DFT results

* SiHMe3 adsorbed on Si(111), with one CH3 on each top Si atom, coverage 0.87 per nm², intact: r²SCAN+rVV10 shortest non-bonded adsorbate H to surface H distance 2.35 Å